First-principles data

Q: What does vdW-DF2 give for the (010) surface of K2S2O5 (P21/m) (12.3 Å film)?
A: The VBM depth below vacuum is 6.10 eV.

Task: estimate the HISS result for a nanosheet of MgMoO₄ (C2/c) (2-layer).
Answer: VBM depth below vacuum 9.95 eV